First-principles data

hexagonal close-packed Ti, diffusion of the $\mathrm{Ni_{Ti}}$-$\mathrm{V_{Ti}}$ complex, path: the lowest for long-range travel within one plane by DFT-PBEsol (remark: a rival form or path lies close; this method missed its lab check) -> energy barrier to migration with the cell volume changed hydrostatically by -1.5% 0.840 eV, energy barrier to migration with the cell volume changed hydrostatically by +1.5% 0.776 eV, migration energy at -2% biaxial strain in the (001) plane 0.883 eV, migration energy at +2% biaxial strain in the (001) plane 0.722 eV, E$_{m}$ under [100] uniaxial stress at -1% strain (most favourable orientation) 0.820 eV, E$_{m}$ under [100] uniaxial stress at +1% strain (most favourable orientation) 0.830 eV
rutile GeO$_{2}$, interstitial Cr ($\mathrm{Cr_{i}}$) diffusion, path: the lowest for long-range travel along one line, charge +3 by DFT-r2SCAN (remark: a rival form or path lies close; the supercell may bias an open shell's anisotropy; not checked against measurements) -> energy barrier to migration with the cell volume changed hydrostatically by -1.5% 1.750 eV, energy barrier to migration with the cell volume changed hydrostatically by +1.5% 1.717 eV, migration energy at -2% biaxial strain in the (001) plane 1.543 eV, migration energy at +2% biaxial strain in the (001) plane 1.997 eV, E$_{m}$ under [100] uniaxial stress at -1% strain (most favourable orientation) 1.678 eV, E$_{m}$ under [100] uniaxial stress at +1% strain (most favourable orientation) 1.742 eV
zircon-type O$_{4}$SiZr, interstitial Au ($\mathrm{Au_{i}}$) diffusion, path: the lowest for long-range travel along one line, charge +1 by DFT-r2SCAN (remark: not checked against measurements) -> energy barrier to migration with the cell volume changed hydrostatically by -1.5% 0.184 eV, energy barrier to migration with the cell volume changed hydrostatically by +1.5% 0.184 eV, migration energy at -2% biaxial strain in the (001) plane 0.207 eV, migration energy at +2% biaxial strain in the (001) plane 0.137 eV, E$_{m}$ under [100] uniaxial stress at -1% strain (most favourable orientation) 0.220 eV, E$_{m}$ under [100] uniaxial stress at +1% strain (most favourable orientation) 0.205 eV
Ni, diffusion of the $\mathrm{Si_{Ni}}$-$\mathrm{V_{Ni}}$ complex, path: the lowest for long-range travel by RPBE (remark: a rival form or path lies close; this method missed its lab check) -> energy barrier to migration with the cell volume changed hydrostatically by -1.5% 0.932 eV, energy barrier to migration with the cell volume changed hydrostatically by +1.5% 0.869 eV, E$_{m}$ at -2% biaxial (111) in-plane strain, most favourable orientation 0.915 eV, E$_{m}$ at +2% biaxial (111) in-plane strain, most favourable orientation 0.824 eV, E$_{m}$ under [100] uniaxial stress at -1% strain (most favourable orientation) 0.881 eV, E$_{m}$ under [100] uniaxial stress at +1% strain (most favourable orientation) 0.836 eV
Ag in Fm-3m, Mn migration by the vacancy mechanism, path: the lowest for long-range travel, on Ag's site, paired with a vacancy of Ag by DFT-PBEsol (remark: a rival form or path lies close; this method missed its lab check) -> energy barrier to migration with the cell volume changed hydrostatically by -1.5% 0.786 eV, energy barrier to migration with the cell volume changed hydrostatically by +1.5% 0.717 eV, E$_{m}$ at -2% biaxial (111) in-plane strain, most favourable orientation 0.789 eV, E$_{m}$ at +2% biaxial (111) in-plane strain, most favourable orientation 0.671 eV, E$_{m}$ under [100] uniaxial stress at -1% strain (most favourable orientation) 0.728 eV, E$_{m}$ under [100] uniaxial stress at +1% strain (most favourable orientation) 0.696 eV